Calculated properties

TiSi2 [Fddd], C54 structure, axes b < a < c, in tension along [010], other stresses relaxed by r2SCAN -> lateral strain ε_lat normal to the plane containing the load axis and [100] at 15% longitudinal tensile strain -2.6 %, lateral strain ε_lat normal to the plane containing the load axis and [100] at 17.5% longitudinal tensile strain -3.1 %, lateral strain ε_lat normal to the plane containing the load axis and [100] at 20% longitudinal tensile strain -3.5 %, lateral strain ε_lat normal to the plane containing the load axis and [100] at 22.5% longitudinal tensile strain -3.9 %
Sc-doped wurtzite AlN with Sc on 8.33% of cation sites, (0001) film with ε_xx = ε_yy = 0% in the film plane, one Al44Sc4N48 SQS supercell, all dipoles reversed together via the layered hexagonal structure by LDA -> P_s = ΔP/2 along the c axis 130.1 μC/cm²
amorphous In-Ga-Zn oxide (In:Ga:Zn = 1:2:1), O atom (bonded to 1 In, 1 Ga and 2 Zn at 1.85 to 2.18 Å), defect-free, quenched sample 4 by r2SCAN (remark: such values missed their lab check; a learned potential made the glass) -> ¹⁷O C_Q -1.84 MHz, quadrupolar asymmetry 0.16
substitutional nitrogen impurity (N_O) in an amorphous oxide of In and Ga in the atomic ratio 1:2, threefold O site in the pristine host, with Ga at 1.84 Å and In at 2.11 and 2.19 Å by HISS (remark: a learned potential made the glass; not checked against measurements, and a related check on crystals missed; one site in one model; includes a lasting rearrangement of the glass) -> (−1/+1) level's depth below the conduction band minimum 1.28 eV, (−1/+1) level relative to the valence band maximum 2.72 eV
GaAs [F-43m], under a constant hydrostatic pressure of 8 GPa, in tension along [100], other stresses relaxed, stress and strain counted from the hydrostatic state by r2SCAN (remark: on a k-mesh that may miss the band edges) -> computed band gap at 12.5% tensile strain 0.60 eV, computed band gap at 15% tensile strain 0.34 eV, computed band gap at 17.5% tensile strain 0.00 eV, computed band gap at 20% tensile strain 0.00 eV, computed band gap at 22.5% tensile strain 0.00 eV, computed band gap at 25% tensile strain 0.00 eV
Si, substitutional carbon complexed with interstitial hydrogen, charge 0, C3v symmetry, atom: the defect's H, with 1 C as neighbours by r2SCAN -> highest local vibrational mode (LVM) frequency with only this atom allowed to move 2450 cm^-1, Einstein wavenumber along the intermediate principal axis (all other atoms fixed) 912 cm^-1, Einstein-oscillator wavenumber ν̃_E for one atom vibrating along its axis of smallest force constant in an otherwise rigid lattice 910 cm^-1
hydroxylated m-HfO2(-111) slab with 2.3 singly coordinated and 2.3 bridge-bonded OH groups per nm² of surface, surface O atom (bonded to 2 Hf, and to Hf of the adsorbate; 0.6 Å below the adsorbate-free surface's top heavy atom) beside the adsorbed product of the step O-H* + O-HfCl3* → (O)2HfCl2* + HCl (earlier: HfCl4 binds at O-H and loses Cl as HCl), at a coverage of 0.76/nm² by HSE06 ΔSCF on r2SCAN+rVV10 geometries (remark: its lab check passed, but had no case like this; the product may have lower forms) -> O 1s core ionization energy (relative to the vacuum level of the surface with no adsorbate, calibrated using one experimental peak) 535.78 eV, O 1s BE shift from the substrate signal 0.58 eV
Si–Si oxidation by ClO⁻(aq) in silicon modeled as the SiH2(SiH3)-SiH3 cluster, 3 extra explicit H2O, [etchant] = 1 M, multistep oxidation pathway by B3LYP-D4/C-PCM (remark: this method missed its lab check) -> Gibbs free energy rise ΔG (25 °C, between the two barrier-defining points of ωB97M-V) 64.3 kJ mol⁻¹
indium gallium oxide (amorphous, 3 In per 1 Ga), O atom (bonded to 4 In at 2.13 to 2.40 Å), defect-free, melt-quenched sample 1 by HSE06 on r2SCAN geometries (remark: such values missed their lab check; a learned potential made the glass; the sign means little, as η is near 1) -> ¹⁷O C_Q 2.43 MHz
low-density amorphous structure of InGaZnO4 at 4.75 grams per cubic centimetre, In atom (neighbours O at 2.07, 2.14, 2.17 and 2.17 Å; nearest metal In at 3.02 Å; 2.03 Å from the defect) with the most spin in its sphere at an O vacancy (charge +1; the missing O was bonded to 3 In; nearest metals In at 2.0 Å, In at 2.2 Å, In at 2.3 Å, Ga at 3.3 Å and Ga at 3.7 Å) by HSE06 on r2SCAN geometries (remark: not checked against measurements; a learned potential made the glass; this method's Ga and In couplings were 30 to 70% too small in two measured radicals; the isotropic part lacks core polarization; this form is never the stable one in HSE06) -> A_iso(¹¹⁵In) 2874 MHz, ¹¹⁵In HFCC (smallest-magnitude principal component) 2816 MHz, principal value of A(¹¹⁵In) with the second-largest magnitude 2820 MHz, largest-magnitude principal value of the ¹¹⁵In hyperfine tensor 2985 MHz
aqueous ligand substitution [Ru(H2O)6]³⁺ + C4H13N3 → [Ru(C4H13N3)(H2O)3]³⁺ + 3 H2O, ligand, in any protonation state: diethylenetriamine by ωB97M-V/SMD//B3LYP-D4 with no outer waters (remark: this method missed its lab check; the method's mean absolute error on like measurements is 8.1 log units) -> log₁₀ K_bind (25 °C) 43.0, standard Gibbs energy of reaction (Δ_rG°) at 25 °C -245.5 kJ mol⁻¹
surface reaction Al(C2H5)3_ads → Al(C2H5)2_ads + C2H5_ads on RuAl(100), Al termination by rev-vdW-DF2 (remark: this method puts whole depositions too far uphill) -> ΔE_rxn (species adsorbed separately) 0.29 eV
amorphous In-Ga-Zn oxide (In:Ga:Zn = 10:1:1), 12 non-hydroxyl O atoms (those within 4 Å of the defect) at interstitial H (charge +1; as a hydroxyl; nearest metals In at 2.5 Å, In at 2.6 Å, In at 2.6 Å, In at 2.9 Å and In at 3.1 Å) by r2SCAN (remark: not checked against measurements; a learned potential made the glass; without the cell's charged background, about 0.2 eV higher per unit of positive charge) -> mean O 1s binding energy shift in the initial-state approximation, relative to the same atoms without the defect -0.05 eV
additional copper atom in the amorphous Zn2SiO4 matrix, ground-state site in each structural model, averaged over models by DD-PBE0 on r2SCAN geometries (remark: not checked against measurements; a learned potential made the glass) -> (+1/+2) level relative to the valence band maximum 3.09 eV
Cu2O(100) with 5.6 bridging OH per nm² (a model of copper's native oxide), carrying the product of Mo(CO)6 → Mo(CO)5* + CO, reaction Mo(CO)5* + H2 → Mo(CO)5(H2) (which leaves the surface), surface cell area 1.43 nm² by r2SCAN+rVV10 (remark: not checked against measurements) -> E_a from the adsorbed state 0.77 eV, apparent activation energy relative to the separated reactants 0.68 eV, ΔE, separated reactants → adsorbed products 0.34 eV
ZnEt2 adsorbed on bare θ-TaN(0001), ending in Ta, adsorbed as the whole molecule, 1.12 per square nanometre by r2SCAN+rVV10 (remark: the surface is metastable, as it has a lower form; at best metastable, as a reacted form is lower in r2SCAN+rVV10) -> surface distortion energy 0.12 eV, adsorbate distortion energy 1.87 eV, interaction energy (E_int) of the distorted fragments, adsorbate and surface -4.38 eV, non-local van der Waals contribution to the adsorption energy -0.57 eV
dissociative (e,2e) reaction of gas-phase CdBr2 leading to neutral CdBr and the Br⁺ ion by B2GP-PLYP-D3(BJ)//ωB97X-D3(BJ) (remark: not checked against measurements) -> thermochemical onset at 0 K 15.03 eV
cubic Y2O3 [Ia-3], F on O's site next to a vacancy of O, in the lowest form on its migration path by r2SCAN (remark: a rival form or path lies close; not checked against measurements) -> relaxation volume (charge state +1, electron reservoir at the VBM) 2.7 Å3, defect relaxation volume in charge state +1 at E_F = E_CBM 7.1 Å3
gas-phase reaction PdCp(allyl) + H2O → PdCp(OH) + propene by ωB97M(2)//PBE0-D3(BJ) (remark: not checked against measurements; the saddle lies below the separated products; the products need a change of spin; the barrier from the reactants' complex may be much higher) -> one-step enthalpic barrier at 298 K, measured from the isolated reactants 110.5 kJ mol⁻¹
amorphous SiO2 with 4.1 OH per nm², reaction O-H* + HfCpCl3 → O-Hf(C5H5)Cl2* + HCl (HfCpCl3 = trichloro(cyclopentadienyl)hafnium) at a full inhibitor layer of (dimethylamino)trimethylsilane (bound by SiMe3(NMe2) + H* → SiC3H9* + C2H7N; 2.8 per nm²), less one molecule per cell,, 1.45 nm² cell, gas at 10 Pa by transition-state theory on r2SCAN+rVV10 (remark: not checked against measurements; one patch of a glass that a learned potential made; the slab has a lower form; with estimated vibrations) -> base-10 logarithm of the per-site net rate in s⁻¹ at 150 °C, assuming no competing reactions -1.9, base-10 logarithm of the per-site net rate in s⁻¹ at 250 °C, assuming no competing reactions -1.9, base-10 logarithm of the per-site net rate in s⁻¹ at 350 °C, assuming no competing reactions -1.9
m-ZrO2(010) with TiN(001) top and bottom electrodes and 5.5 additional O atoms per nm², O atom (bonded to 2 Ti at 1.93 to 2.07 Å and 1 Zr at 2.13 Å; 2.0 Å into the monoclinic ZrO2(010) from the electrode's outer plane) in a stack by r2SCAN ΔSCF (remark: atoms' shifts narrowly missed their lab check; one small model of the interface; the shift's zero is unsure by a few tenths of an eV) -> E_B − ⟨E_B⟩ for O 1s (average taken in monoclinic ZrO2(010), 3–5.5 Å from the metal) -0.79 eV
adsorption layer of SiH3 on the (10-11) facet of hexagonal MoSi2 with silicon termination, supercell area of 1.07 nm² by RPBE//rev-vdW-DF2 (remark: not checked against measurements) -> mean reaction energy per adsorbate for forming the adlayer from SiH4(g) and H2(g), at 0.9 nm⁻² -0.27 eV, mean reaction energy per adsorbate for forming the adlayer from SiH4(g) and H2(g), at 2.8 nm⁻² -0.13 eV, mean reaction energy per adsorbate for forming the adlayer from SiH4(g) and H2(g), at 3.7 nm⁻² -0.08 eV
Sc5Si3 [P63/mcm, hexagonal], after r2SCAN structural relaxation by PBEsol -> ρ₀λ product along a (constant mean free path approximation) 29.5 ×10⁻¹⁶ Ω m², resistivity–mean free path product for transport along c, constant-λ approximation 30.3 ×10⁻¹⁶ Ω m², constant-mean-free-path ρλ (harmonic mean over the three principal axes) 29.8 ×10⁻¹⁶ Ω m²
aqueous-phase scission of the Si-O linkage by H3PO4 in the Si(OSiH3)(CH3)2-OSiH3 cluster representing a low-κ SiCOH dielectric, 3 additional explicit water molecules, 1 M etchant, direct pathway without adduct formation by ωB97M-V/SMD//B3LYP-D4 (remark: this method missed its lab check; the change with temperature is unreliable) -> effective activation Gibbs energy at 80 °C (maximum rise above the lowest preceding minimum, reactants included) 105.8 kJ mol⁻¹, base-10 logarithm of the per-bond Eyring rate in s⁻¹ at 80 °C and an etchant concentration of 1 mol L⁻¹ -2.8, effective activation Gibbs energy at 160 °C (maximum rise above the lowest preceding minimum, reactants included) 122.9 kJ mol⁻¹, base-10 logarithm of the per-bond Eyring rate in s⁻¹ at 160 °C and an etchant concentration of 1 mol L⁻¹ -1.9
the aqueous equilibrium [NbO(OH)3(H2O)2] + C2H8O7P2 ⇌ [NbO(C2H6O7P2)(OH)(H2O)2] + 2 H2O, ligand, in any protonation state: 1-hydroxyethane-1,1-diphosphonate by PBE0-D3(BJ)/SMD//B3LYP-D4 with 12 explicit outer waters (remark: not checked against measurements, and ωB97M-V/SMD's mean absolute error on binding constants is 1.8 log units; a species often fell apart among outer waters) -> log K_eq at 25 °C 10.6
zinc-blende BP [F-43m], Be on B's site, with the pure elements as reservoirs by r2SCAN with HSE06 band edges (remark: not checked against measurements) -> defect formation energy at mid-gap 1.02 eV, equilibrium charge state for a mid-gap Fermi level -1 e
gas-phase dissociative ionization e⁻ + SnMeCl → SnMe⁺ + Cl + 2 e⁻ by CCSD(T)//ωB97X-D3(BJ) (remark: not checked against measurements) -> thermochemical onset at 0 K 10.74 eV
cleavage of the SiHClI–Cl bond in gas-phase SiHCl2I by B2GP-PLYP-D3(BJ)//ωB97X-D3(BJ) (remark: not checked against measurements) -> bond dissociation energy at 0 K 4.52 eV
interstitial H near the SiO2/Si0.75Ge0.25(001) interface, with the Si0.75Ge0.25 strained to Si, d = 0.4 Å from interface 1 into a-SiO2, bonding: 1 Si (q = +1), 1 Si (q = -1) by HSE06 (remark: one site in one model; includes a wider rearrangement of the stack; this method missed its lab check) -> +1/-1 trap level above the Si0.75Ge0.25 valence band edge 0.80 eV, E_C − E_t (+1/-1, Si0.75Ge0.25) 0.11 eV, +1/-1 trap level above the valence band edge of amorphous SiO2 4.57 eV, E_C − E_t (+1/-1, a-SiO2) 2.90 eV
amorphous In2O3 (a-In2O3), In atom (bonded to 5 O; to 6 O without the defect; 3.88 Å from the defect) at an O vacancy (charge +2; the missing O was bonded to 4 In; nearest metals In at 2.1 Å, In at 2.2 Å, In at 2.3 Å, In at 2.7 Å and In at 3.5 Å) by HSE06 on r2SCAN geometries (remark: such values missed their lab check, which had only other elements; a learned potential made the glass; the structure isn't a minimum in HSE06; includes a lasting rearrangement of the glass) -> ¹¹⁵In quadrupole coupling C_Q (eQV_zz/h) 253 MHz
GaP, ruthenium substituting for gallium, M_tot = 0 μ_B at q = +1, M_tot = 1 μ_B at q = 0 by DD-r2SCAN (remark: from an extrapolated curve; such barriers missed their lab check, and real ones can be far lower) -> classical barrier for electron capture at charge state +1 (configuration-coordinate diagram) 1.96 eV
one additional H atom incorporated in an amorphous TaN matrix, individual cell, highest-lying saddle on the easiest path for long-range transport, Ta at 1.82, 1.83, 1.85 Å, zero-point vibrational energy omitted by RPBE on rescaled r2SCAN geometries (remark: not checked against measurements; for H in metallic glasses such barriers are mostly above the measured ones; a learned potential made the glass) -> permeation activation energy E_P per atom with respect to H2 gas 0.80 eV, diffusion activation energy E_D 0.89 eV